Simulation summary

crystal & space group & method & remark & energy of mixing ΔE$_{mix}$ (reference states: Al$_{4}$CO$_{4}$ and Ga$_{4}$CO$_{4}$, both in space group Cmc21) [meV per atom] \\
\hline
AlGa3CO4 & Cc & r²SCAN+D4 & doubtful: it includes the strain energy of another functional's geometry & 4.696 \\